Calculated properties

[DFT-PBEsol] RhIr3Mo4 in I4/mmm, #139: mean atomic volume = 14.5 Å³ per atom
[DFT-HSE06] Hf2ScMgN in P4/mmm, #123: formation energy per atom = -0.73 eV/atom
[DFT-PBEsol] LiGeNO in R3m, #160: mean atomic volume = 10.7 Å³ per atom
[DFT-r2SCAN] In4BAs4Sb in R3m, #160 (remark: without LO-TO splitting): ω_max(Γ) = 598 1/cm
[PET-MAD-S 1.6 (machine-learned potential)] BiRbFr2H6 in Fm-3m, #225: modulus of rigidity (Hill average) = 10.41 GPa, Young's modulus (Voigt–Reuss–Hill average) = 26.10 GPa, elastic tensor component C11 = 35.00 GPa, elastic tensor component C12 = 9.01 GPa, elastic tensor component C44 = 8.96 GPa, frequency of the highest optical mode at Γ in the computed cell = 1276 1/cm
[DFT-HSE06] AuNa3C4N4 in R3c, #161: mean atomic volume = 16.9 Å³ per atom
[HSE06+D3(BJ)] C2Br4S2 in P21/c (remark: without LO-TO splitting): ω_max(Γ) = 854 1/cm
[HSE12s] V5Pb in Cmmm: calculated energy gap = 0.00 eV
[GW (G₀W₀@r2SCAN)] Sc2Sr3O6 in I4/mmm, #139, on the lattice of Sr3Al2O6: calculated direct gap Eg,dir = 4.012 eV
[DFT-PBEsol] HfCoGe2Si2 in R3m: electronic DOS in a window of about ±0.2 eV centered on the Fermi energy = 0.270 states/eV per atom, modulus of rigidity (Hill average) = 71.34 GPa, Young's modulus (Voigt–Reuss–Hill average) = 182.7 GPa, elastic tensor component C11 = 202.0 GPa, elastic tensor component C12 = 107.6 GPa, elastic tensor component C13 = 85.45 GPa
[DFT-PBEsol] SnSi3 in P-6m2, #187: electronic DOS in a window of about ±0.2 eV centered on the Fermi energy = 0.123 states/eV per atom
[r2SCAN+rVV10] Pt2ZnNb in P4/mmm, #123: formation energy per atom = -0.40 eV/atom